{"compound": "Na2Zn2AsP", "space_group": "P-4m2", "method": "PBEsol+D3", "remark": "doubtful: the gap is so narrow that the bands may be inverted", "hole mass (harmonic mean over directions) [m_e]": 0.058}
{"compound": "Fe2Pd3", "space_group": "Cmcm", "system": "up-down-up-down spin configuration", "method": "LDA", "density of states within about 0.4 eV of the Fermi level [states/eV per atom]": 1.274, "largest spin moment on one atom [μB]": 2.740, "energy relative to the parallel start [meV per Fe atom]": 148.1}
{"compound": "Pb2BiTaO6", "space_group": "C2/m", "method": "HSE06@PBE", "computed band gap [eV]": 2.66}
{"compound": "TiAu4", "space_group": "I4/m", "system": "ε_[110] = -1.5%, uniaxial", "method": "PBEsol", "remark": "doubtful: the average over energy may be far from the value at the Fermi level itself, and can even change the other way", "density of states within about 0.2 eV of the Fermi level [states/eV per atom]": 0.703}
{"compound": "Ag2Cu3", "space_group": "I4/mmm", "method": "EAM (force field)", "lowest optical phonon at the zone centre (negative if imaginary) [cm⁻¹]": 81.39}
{"compound": "Sc2ZrPd", "space_group": "P4/mmm", "system": "-1% (001) biaxial strain", "method": "r²SCAN", "lattice constant a [Å]": 3.287, "lattice constant c [Å]": 7.645, "density [g/cm³]": 5.780, "mean distance to the nearest neighbour [Å]": 2.926, "shortest distance from Zr to its first shell of neighbours [Å]": 3.201, "longest distance from Zr to its first shell of neighbours [Å]": 3.287}
{"compound": "Ti4SnC2Se", "space_group": "P-6m2", "method": "PBEsol", "formation energy [eV per atom]": -0.99}
{"compound": "Ge3As2Sb", "space_group": "C2/m", "system": "-1.5% biaxial strain in the (001) plane", "method": "HSE06+D3", "computed band gap [eV]": 0.56}
{"compound": "TiV6Mn2", "space_group": "C2/m", "method": "r2SCAN+rVV10", "density of states within about 0.2 eV of the Fermi level [states/eV per atom]": 0.941}
{"compound": "Cs2PtIClBr2", "space_group": "Pm", "method": "r²SCAN", "elastic Debye temperature [K]": 108.3}
{"compound": "SrNiRuGe2", "space_group": "I-4m2", "system": "+1.6% biaxial strain parallel to (100), zero out-of-plane strain", "method": "r2SCAN-L", "density of states within about 0.2 eV of the Fermi level [states/eV per atom]": 0.374, "energy relative to the unstrained cell [meV/atom]": 4.495, "mean in-plane stress, positive in tension [GPa]": 2.743}
{"compound": "TaNb2VO10", "space_group": "Cm", "method": "r²SCAN", "formation energy [eV per atom]": -2.82}
{"compound": "RbCdInI4Br2", "space_group": "C2", "system": "-1.5% (001) biaxial strain", "method": "HSE06", "volume [Å³ per atom]": 42.8}
{"compound": "Hf3ZrPd4Ge4", "space_group": "Pm", "method": "optB88-vdW", "volume [Å³ per atom]": 17.3}
{"compound": "NiHgC6N6", "space_group": "Fm-3m", "method": "HSE06", "computed smallest direct gap [eV]": 4.779, "hole mass (harmonic mean over directions) [m_e]": 1.085, "shear modulus (Hill average) [GPa]": 6.59, "Young's modulus (Hill average) [GPa]": 18.89, "elastic constant C11 [GPa]": 62.05, "elastic constant C12 [GPa]": 38.89}
{"compound": "VFeGa", "space_group": "I4mm", "method": "HSE06", "elastic constant C13 [GPa]": 158.7, "elastic constant C33 [GPa]": 266.7, "elastic constant C44 [GPa]": 40.23, "Poisson's ratio (Hill average)": 0.340, "longitudinal speed of sound in a polycrystal [km/s]": 6.163, "transverse speed of sound in a polycrystal [km/s]": 3.034}